Calculated properties

Compound, Case, Functional, Remark, Smallest principal value of the zero-frequency dielectric tensor, Intermediate principal component of the diagonalized static dielectric tensor, Largest principal static dielectric constant
La/Li-substituted BaZrO3 in the perovskite structure (1 Ba-site La and 1 Ba-site Li per 8 f.u.), "stress-free Pm cell, most stable ordering found, pseudocubic frame with a ≤ b ≤ c, single-domain state at 0 K, strain held fixed", r2SCAN+rVV10 with PBEsol's Born charges and ε∞, "this method missed its lab check; a very soft mode makes the permittivity uncertain along one axis; the cell is polar, so this may be a frozen ferroelectric's response", 41.4, 62.5, 78.3
"(La, Na) co-doped Ruddlesden-Popper Sr5Ti4O13 (2 La and 2 Na on Sr sites per 2 formula units)", "lowest-energy ordering found, zero-stress cell, space group P1, in-plane axes of the ideal RP cell labeled a ≤ b, single domain at 0 K under fixed strain", DFT (LDA), "the same calculation in r2SCAN+rVV10 missed its lab check; the cell is polar, so this may be a frozen ferroelectric's response", 24.5, 98.0, 114
"CaTiO3 in the perovskite structure with 1 Na and 1 F substituting for Ca and O, respectively, per 8 f.u.", "stress-free Pm cell, most stable ordering found, pseudocubic frame with a ≤ b ≤ c, single-domain state at 0 K, strain held fixed", DFT (LDA), "the same calculation in r2SCAN+rVV10 missed its lab check; the perovskite cell's tilts and polarity may come from its cation order; functionals disagree over twofold along one direction; the cell is polar, so this may be a frozen ferroelectric's response; r2SCAN+rVV10 overestimates undoped CaTiO3's permittivity", 80.9, 134, 137
perovskite SrZrO3 with 1 Sc for Zr and 1 interstitial H in 8 formula units, "lowest arrangement found, stress-free, space group P1, pseudocubic axes a ≤ b ≤ c, single domain at 0 K and fixed strain", DFT (LDA), "the same calculation in r2SCAN+rVV10 missed its lab check; the cell is polar, so this may be a frozen ferroelectric's response", 27.0, 29.5, 34.7
"BaTiO3 perovskite (1 In replacing Ti, 1 H interstitial, 8-f.u. cell)", "most favorable arrangement found, cell and ions relaxed, space group P1, pseudo-cubic axes with a ≤ b ≤ c, monodomain fixed-strain response at 0 K", DFT (LDA), "the same calculation in r2SCAN+rVV10 missed its lab check; functionals disagree over twofold along one direction; the cell is polar, so this may be a frozen ferroelectric's response", 29.9, 51.5, 114
perovskite BaZrO3 with 1 Zr vacancy and 2 O vacancies in 8 formula units, "lowest arrangement found, stress-free, space group Pm, pseudocubic axes a ≤ b ≤ c, single domain at 0 K and fixed strain", DFT-PBEsol, "the same calculation in r2SCAN+rVV10 missed its lab check; the cell is polar, so this may be a frozen ferroelectric's response; its symmetry isn't settled", 42.5, 49.7, 96.5